Simulation summary

Ge$_{3}$Hf$_{3}$N$_{8}$ (space group Imm2)
functional: mBJ
mean electron mass: 0.27 electron masses

Li$_{2}$HfWO$_{6}$ (space group R3), -4.5% uniaxial strain along [0001]
functional: PW91
remark: doubtful
mean electron mass: 1.17 electron masses

NaSbF$_{6}$ (space group Fm$\bar{3}$m), -0.8% uniaxial strain along [110]
functional: DFT-PBE
mean electron mass: 0.91 electron masses

SiO$_{2}$ (space group Imma)
functional: revPBE+D3(BJ)
mean electron mass: 0.61 electron masses
measured: SiO2 (amorphous): electron mass 0.5 m_e (film, tunnelling effective mass, thermally grown thin oxide, Fowler-Nordheim tunnelling)

WMoTe4, sheet, +1.2% biaxial strain in its plane
functional: DFT-PBE
mean electron mass: 0.39 electron masses

LuGaAl$_{2}$O$_{6}$ (space group R3), -1.2% biaxial strain in the (10-10) plane
functional: PBE+D3
mean electron mass: 0.36 electron masses

GaAlP2 (space group P3m1), at 1 GPa
functional: DFT-PBE
mean electron mass: 0.30 electron masses

GeSi$_{4}$C$_{5}$ (space group I$\bar{4}$m2)
functional: DFT-PBEsol
remark: doubtful
mean electron mass: 0.29 electron masses

cubic perovskite GeTiO$_{3}$
functional: mBJ
remark: doubtful
mean electron mass: 0.77 electron masses

wurtzite SnC, -0.75% biaxial strain in the (0001) plane
functional: GLLB-SC
mean electron mass: 0.09 electron masses

YSc$_{6}$InN$_{8}$ (space group C2/m), +0.8% uniaxial strain along [001]
functional: DFT-PBE
mean electron mass: 0.28 electron masses

ScGaO$_{3}$ (space group R32), at 4 GPa
functional: GLLB-SC
mean electron mass: 0.45 electron masses

In5S5Cl (space group P21/m), +0.75% biaxial strain in the (001) plane
functional: DFT-PBE
remark: doubtful: the k-points may have missed a band edge, or a crossing of bands
mean electron mass: 0.47 electron masses

HfO$_{2}$ (space group P4$_{2}$/nmc), +4.5% biaxial strain in the (001) plane
functional: DFT-r2SCAN
mean electron mass: 0.72 electron masses

AlInGa2S6 (aluminum indium gallium sulfide) (space group R3), +3.6% shear strain between [0001] and [1-100]
functional: DFT-PBEsol
mean electron mass: 0.11 electron masses

NaAsF$_{6}$ (space group R$\bar{3}$)
functional: DFT-r2SCAN
mean electron mass: 0.78 electron masses

Ga$_{2}$AlN$_{3}$ (space group P3m1), at 6 GPa
functional: PW91
mean electron mass: 0.25 electron masses

SnGeSi$_{2}$O$_{8}$ (space group Imm2)
functional: DFT-PBEsol
mean electron mass: 0.30 electron masses

SnGe$_{4}$STe$_{4}$ (space group R3m)
functional: rev-vdW-DF2
mean electron mass: 0.28 electron masses

WO3 (space group Pm-3m)
functional: vdW-DF-cx
remark: doubtful
mean electron mass: 0.22 electron masses
measured: WO3 (P21/c): electron mass 0.9 m_e (298 K, approximate value)

ZrTiN$_{2}$O (space group Cm), at 10 GPa
functional: DFT-PBEsol
mean electron mass: 1.12 electron masses

rock-salt PbSe
functional: DFT-PBE
mean electron mass: 0.13 electron masses
measured: electron mass 0.07 m_e (300 K)

In2Ga3P2As3 (space group Cm)
functional: DFT-PBEsol
mean electron mass: 0.03 electron masses

MgZnGa$_{4}$O$_{8}$ (space group F$\bar{4}$3m)
functional: mBJ
mean electron mass: 0.36 electron masses

BiCrO$_{3}$ (space group R32)
functional: PBE+U
mean electron mass: 1.29 electron masses

Mg$_{2}$CdZn$_{5}$O$_{8}$ (space group Cm), -1% biaxial strain in the (001) plane
functional: DFT (LDA)
mean electron mass: 0.21 electron masses

CdZn$_{4}$S$_{5}$ (space group R3m), -2.4% biaxial strain in the (10-10) plane
functional: DFT-PBEsol
mean electron mass: 0.16 electron masses

Ge$_{5}$SiN$_{8}$ (space group R$\bar{3}$m)
functional: rSCAN
mean electron mass: 0.39 electron masses

alpha-LiH$_{2}$N, -4.5% biaxial strain in the (110) plane
functional: DFT-PBEsol
mean electron mass: 0.55 electron masses

ScInSi$_{2}$O$_{7}$ (space group C2/c)
functional: DFT-PBEsol
mean electron mass: 0.46 electron masses

Cd$_{2}$HgZnS$_{4}$ (space group P3m1), -1.6% biaxial strain in the (0001) plane
functional: PBE+D3(BJ)
mean electron mass: 0.09 electron masses

PbSrTi2O6 (space group P4mm), on the lattice of BaSrTi2O6
functional: PBE+U
remark: doubtful
mean electron mass: 0.83 electron masses